Calculated properties

| crystal | space group | theory | remark | E_f [eV atom⁻¹] |
|---|---|---|---|---|
| RhIrNiAl | R3m | DFT (LDA) | doubtful: it includes the strain energy of another functional's geometry | -0.17 |